[ωB97M-V/SMD//B3LYP-D4] In–O bond cleavage in In(OH)2(H2O)-OIn(OH)2(H2O) (a cluster model of In2O3) by F⁻ in aqueous solution, with 3 extra explicit water molecules and 1 M etchant, route where the new group first attaches to the metal (remark: this method missed its lab check; includes the metal's uptake of water; the metal may hold too few waters; forms with a further bridge, which can be much lower, were left out): Gibbs energy change ΔG for forming the prereaction complex from the separated reactants at 25 °C = -39.4 kJ mol⁻¹, Gibbs free energy change at 25 °C from the separated reactants to transition state 1 (In-F bond-forming step) = -8.4 kJ mol⁻¹, Gibbs energy with respect to the infinitely separated reactants of the intermediate with the bond intact and a new group other than water coordinated to the metal at 25 °C = -46.1 kJ mol⁻¹, Gibbs free energy of TS2 (In–O bond cleavage) relative to the separated reactants at 25 °C = -7.8 kJ mol⁻¹, product-complex free energy at 25 °C, referenced to the free reactants = -19.8 kJ mol⁻¹
[r2SCAN-D4/SMD//B3LYP-D4] the aqueous cleavage of the Si-O bond of Si(GeH3)3-OH (a cluster model of SiGe) by HF2⁻, 3 further explicit waters, etchant at 1 mol/L, associative path (remark: this method missed its lab check): Gibbs energy change ΔG for forming the prereaction complex from the separated reactants at 25 °C = 13.2 kJ mol⁻¹, G(TS1) − ΣG(isolated reactants) at 25 °C (Si–F bond formation and 2 H transfers) = 46.5 kJ mol⁻¹, G(adduct intermediate) − G(separated reactants) at 25 °C = 39.6 kJ mol⁻¹, product-complex free energy at 25 °C, referenced to the free reactants = 9.4 kJ mol⁻¹
[LC-ωPBE-D3(BJ)/SMD//B3LYP-D4] the aqueous oxidation of the Si-Si bond of SiH(SiH3)F-SiH3 (a cluster model of silicon) by peracetic acid with HF, 3 further explicit waters, etchant at 1 mol/L, its parts already together, multistep oxidation (remark: this method missed its lab check): Gibbs energy change ΔG for forming the prereaction complex from the separated reactants at 25 °C = 25.9 kJ mol⁻¹, G(adduct intermediate) − G(separated reactants) at 25 °C = 35.7 kJ mol⁻¹, relative Gibbs energy of TS2 at 25 °C (forming Si–O, breaking Si–Si and O–O, 3 H transfers, separated reactants = 0) = 96.5 kJ mol⁻¹, product-complex free energy at 25 °C, referenced to the free reactants = -505.8 kJ mol⁻¹
[DLPNO-CCSD(T)/CBS//B3LYP-D4 plus ωB97M-V/SMD solvation] Si–Si bond rupture in aqueous medium with OH⁻ as the etching species (silicon represented by the cluster SiH2(SiH3)–SiH3), 4 additional explicit water molecules, 1 M etchant, associative mechanism (remark: this method missed its lab check): Gibbs energy change ΔG for forming the prereaction complex from the separated reactants at 25 °C = 30.1 kJ mol⁻¹, Gibbs free energy change at 25 °C from the separated reactants to transition state 1 (Si-O bond-forming step) = 53.1 kJ mol⁻¹, ΔG(INT1, adduct) at 25 °C relative to separated reactants = 40.2 kJ mol⁻¹, ΔG‡ of TS2 (Si–Si scission, 25 °C) measured from the separated reactants = 58.8 kJ mol⁻¹, second-intermediate free energy referenced to the free reactants (bond broken, entering group bonded to the centre, 25 °C) = 43.9 kJ mol⁻¹, free energy of the third activated complex (H transfer) relative to the sum of the individual reactant free energies at 25 °C = 49.0 kJ mol⁻¹
[DLPNO-CCSD(T)/CBS//B3LYP-D4 plus ωB97M-V/SMD solvation] the aqueous cleavage of the Si-O bond of SiF3-OSiH3 (a cluster model of SiO2) by water, 4 further explicit waters, in pure water, associative path (remark: this method missed its lab check): Gibbs energy change ΔG for forming the prereaction complex from the separated reactants at 25 °C = 30.1 kJ mol⁻¹, Gibbs free energy change at 25 °C from the separated reactants to transition state 1 (Si-O bond-forming step) = 39.8 kJ mol⁻¹, ΔG(INT1, adduct) at 25 °C relative to separated reactants = 25.5 kJ mol⁻¹, ΔG(separated reactants → adduct Int2) at 25 °C = 21.3 kJ mol⁻¹, G_rel of the 3rd TS (Si–O bond scission with H transfer, T = 25 °C, zero at isolated reactants) = 40.8 kJ mol⁻¹, product-complex free energy at 25 °C, referenced to the free reactants = 32.0 kJ mol⁻¹
[ωB97M-V/SMD//B3LYP-D4] aqueous Zr-O scission with HCl as the etching species (Zr(OH)F2-OZr(OH)3 cluster for ZrO2), 3 more waters included explicitly, 1 mol dm⁻³ etchant with its components already associated, metal first takes up the new ligand (remark: this method missed its lab check; includes the metal's uptake of water; the metal may hold too few waters; forms with a further bridge, which can be much lower, were left out): Gibbs energy change ΔG for forming the prereaction complex from the separated reactants at 25 °C = -107.6 kJ mol⁻¹, Gibbs free energy change at 25 °C from the separated reactants to transition state 1 (Zr-Cl bond-forming step) = -92.3 kJ mol⁻¹, Gibbs energy with respect to the infinitely separated reactants of the intermediate with the bond intact and a new group other than water coordinated to the metal at 25 °C = -134.3 kJ mol⁻¹, Gibbs free energy of TS2 (Zr–O bond cleavage) relative to the separated reactants at 25 °C = -82.0 kJ mol⁻¹, product-complex free energy at 25 °C, referenced to the free reactants = -94.1 kJ mol⁻¹
[ωB97M-V/SMD//B3LYP-D4] B-O bond-breaking reaction in wet etching of borosilicate glass (modeled as a B(OH)2-OSi(OH)3 cluster) by aqueous HF2⁻, 4 additional explicit water molecules, 1 M etchant, associative mechanism (remark: this method missed its lab check): Gibbs energy change ΔG for forming the prereaction complex from the separated reactants at 25 °C = 5.0 kJ mol⁻¹, Gibbs free energy difference ΔG at 25 °C of transition state 1 (B-F formation accompanied by H transfer) with respect to the sum of the isolated reactants = 37.4 kJ mol⁻¹, G(adduct intermediate) − G(separated reactants) at 25 °C = -0.3 kJ mol⁻¹, Gibbs energy of the B–O cleavage/H-transfer transition state TS2 at 25 °C relative to the reactants at infinite separation = 31.7 kJ mol⁻¹, product-complex free energy at 25 °C, referenced to the free reactants = 13.3 kJ mol⁻¹
[ωB97M-V/SMD//B3LYP-D4] H3O⁺-mediated acid hydrolysis of Si(OH)3-F at the silicon–fluorine bond in aqueous media, no added explicit water, 1 mol L⁻¹ etchant, associative reaction path (remark: this method missed its lab check; with so few waters the separated reactants lie too high, so the etchant seems too reactive): Gibbs energy change ΔG for forming the prereaction complex from the separated reactants at 25 °C = 5.2 kJ mol⁻¹, Gibbs free energy difference ΔG at 25 °C of transition state 1 (Si-O formation accompanied by H transfer) with respect to the sum of the isolated reactants = 51.4 kJ mol⁻¹, G(adduct intermediate) − G(separated reactants) at 25 °C = 28.4 kJ mol⁻¹, Gibbs energy of the Si–F cleavage/H-transfer transition state TS2 at 25 °C relative to the reactants at infinite separation = 140.1 kJ mol⁻¹, product-complex free energy at 25 °C, referenced to the free reactants = 84.2 kJ mol⁻¹
[ωB97M-V/C-PCM//B3LYP-D4] aqueous etch step in which water breaks the Si-H bond of SiH2(SiH3)-H (cluster model for silicon) with the aid of NH3, 3 additional explicit water molecules, 1 M etchant, associative mechanism (remark: this method missed its lab check): Gibbs energy change ΔG for forming the prereaction complex from the separated reactants at 25 °C = 36.2 kJ mol⁻¹, Gibbs free energy difference ΔG at 25 °C of transition state 1 (Si-O formation accompanied by H transfer) with respect to the sum of the isolated reactants = 77.6 kJ mol⁻¹, G(adduct intermediate) − G(separated reactants) at 25 °C = 72.6 kJ mol⁻¹, Gibbs energy of the second transition state relative to the separated reactants (Si-N forms, Si-H breaks and H transfer, 25 °C) = 92.8 kJ/mol, product-complex free energy at 25 °C, referenced to the free reactants = -25.5 kJ mol⁻¹
[r2SCAN-D4/SMD//B3LYP-D4] the aqueous cleavage of the Ge-Ge bond of Ge(OH)F2-GeH3 (a cluster model of germanium) by HF, 3 further explicit waters, etchant at 1 mol/L, associative path (remark: this method missed its lab check): Gibbs energy change ΔG for forming the prereaction complex from the separated reactants at 25 °C = 18.2 kJ mol⁻¹, Gibbs free energy difference ΔG at 25 °C of transition state 1 (Ge-F formation accompanied by H transfer) with respect to the sum of the isolated reactants = 19.7 kJ mol⁻¹, G(adduct intermediate) − G(separated reactants) at 25 °C = 15.2 kJ mol⁻¹, G_rel(TS2) for Ge-Ge scission and H transfer (T = 25 °C, isolated reactants = 0) = 172.5 kJ mol⁻¹, product-complex free energy at 25 °C, referenced to the free reactants = 15.6 kJ mol⁻¹
[LC-ωPBE-D3(BJ)/SMD//B3LYP-D4] HF2⁻-induced Si–O bond scission in Si(CH3)(OH)2–OSiH3 (low-k OSG cluster model) in aqueous solution, 2 additional explicit water molecules, 1 M etchant, associative mechanism (remark: this method missed its lab check): Gibbs energy change ΔG for forming the prereaction complex from the separated reactants at 25 °C = 15.6 kJ mol⁻¹, Gibbs free energy change at 25 °C from the separated reactants to transition state 1 (Si-F bond-forming step) = 61.9 kJ mol⁻¹, G(adduct intermediate) − G(separated reactants) at 25 °C = 49.5 kJ mol⁻¹, Gibbs energy of the Si–O cleavage/H-transfer transition state TS2 at 25 °C relative to the reactants at infinite separation = 57.9 kJ mol⁻¹, product-complex free energy at 25 °C, referenced to the free reactants = 15.0 kJ mol⁻¹
[LC-ωPBE-D3(BJ)/SMD//B3LYP-D4] the aqueous cleavage of the Ge-O bond of Ge(OH)3-OSiH3 (a cluster model of SiGe's oxide) by F⁻, 2 further explicit waters, etchant at 1 mol/L, associative path (remark: this method missed its lab check): Gibbs energy change ΔG for forming the prereaction complex from the separated reactants at 25 °C = 7.5 kJ mol⁻¹, Gibbs free energy change at 25 °C from the separated reactants to transition state 1 (Ge-F bond-forming step) = 18.6 kJ mol⁻¹, G(adduct intermediate) − G(separated reactants) at 25 °C = -2.2 kJ mol⁻¹, Gibbs free energy of TS2 (Ge–O bond cleavage) relative to the separated reactants at 25 °C = 53.6 kJ mol⁻¹, product-complex free energy at 25 °C, referenced to the free reactants = 10.5 kJ mol⁻¹
[PBE0-D3(BJ)/SMD//B3LYP-D4] aqueous Sn-O scission with HF as the etching species (Sn(OH)3-OSn(OH)3 cluster for SnO2), with 6 extra explicit water molecules and 1 M etchant, route where the new group first attaches to the metal (remark: this method missed its lab check; includes the metal's uptake of water; the metal may hold too few waters; forms with a further bridge, which can be much lower, were left out): Gibbs energy change ΔG for forming the prereaction complex from the separated reactants at 25 °C = -95.6 kJ mol⁻¹, G(TS1) − ΣG(isolated reactants) at 25 °C (Sn–F bond formation and 2 H transfers) = -56.6 kJ mol⁻¹, free-energy difference at 25 °C (first intermediate, with the bond intact and a non-water entering group attached to the metal, minus separated reactants) = -120.4 kJ mol⁻¹, Gibbs free energy of the second intermediate (bond intact, new non-water ligand on the metal) relative to the separated reactants at 25 °C = -74.7 kJ mol⁻¹, product-complex free energy at 25 °C, referenced to the free reactants = -97.5 kJ mol⁻¹
[ωB97M-V/C-PCM//B3LYP-D4] cleavage of the Si–N bond by aqueous H2PO4⁻ in the Si(CH2SiH3)(OH)2-NHSiH3 cluster model of SiCN, 3 additional explicit water molecules, 1 M etchant, associative mechanism (remark: this method missed its lab check): Gibbs energy change ΔG for forming the prereaction complex from the separated reactants at 25 °C = 13.8 kJ mol⁻¹, Gibbs free energy change at 25 °C from the separated reactants to transition state 1 (Si-O bond-forming step) = 69.2 kJ mol⁻¹, G(adduct intermediate) − G(separated reactants) at 25 °C = 6.1 kJ mol⁻¹, product-complex free energy at 25 °C, referenced to the free reactants = -31.3 kJ mol⁻¹
[LC-ωPBE-D3(BJ)/SMD//B3LYP-D4] aqueous cleavage of the Si-N bond of Si(OPO(OH)2)(OH)2-NHSiH3 (a cluster model of nitride in phosphoric acid) by HF with H3PO4, 3 more waters included explicitly, 1 mol dm⁻³ etchant with its components already associated, proceeds associatively (remark: this method missed its lab check): Gibbs energy change ΔG for forming the prereaction complex from the separated reactants at 25 °C = -5.6 kJ mol⁻¹, Gibbs free energy change at 25 °C from the separated reactants to transition state 1 (Si-O bond-forming step) = 15.9 kJ mol⁻¹, ΔG(INT1, adduct) at 25 °C relative to separated reactants = -21.1 kJ mol⁻¹, ΔG(TS2, Si–F formation + H transfer) vs. separated reactants at 25 °C = 10.4 kJ mol⁻¹, ΔG(separated reactants → adduct Int2) at 25 °C = -50.3 kJ mol⁻¹, TS3 free energy vs. free reactants (Si-O bond rupture, 25 °C) = 3.2 kJ mol⁻¹
[r2SCAN-D4/SMD//B3LYP-D4] SiHF2-SiH3 + ClO⁻ reaction in water (Si–Si bond oxidation, silicon cluster model), microsolvated by 3 additional H2O, c(etchant) = 1 mol/L, oxidation in multiple steps (remark: this method missed its lab check): Gibbs energy change ΔG for forming the prereaction complex from the separated reactants at 25 °C = 25.0 kJ mol⁻¹, ΔG(INT1, adduct) at 25 °C relative to separated reactants = 11.2 kJ mol⁻¹, ΔG(separated reactants → adduct Int2) at 25 °C = -24.7 kJ mol⁻¹, Gibbs energy of the third transition state relative to the separated reactants (Si-O forms, Si-Si breaks and O-Cl breaks, 25 °C) = -28.4 kJ/mol, product-complex free energy at 25 °C, referenced to the free reactants = -501.5 kJ mol⁻¹